[harmonic transition-state theory on rev-vdW-DF2] decomposition of adsorbed Al(CH3CH(CH2)CH3)F2 to adsorbed Al(CH3CH(CH2)CH3)F and an adsorbed fluorine atom on the aluminum-terminated (110) surface of γ-TiAl (remark: this method missed its lab check on barriers): base-10 logarithm of the forward reaction rate constant in s⁻¹ at 200 °C = 6.7, base-10 logarithm of the forward reaction rate constant in s⁻¹ at 300 °C = 7.8, base-10 logarithm of the forward reaction rate constant in s⁻¹ at 400 °C = 8.6, lg(k_rev/s⁻¹) at 300 °C, site-normalised, unit coverages = 11.1, log10 of the reactive sticking coefficient at 300 °C = 0.0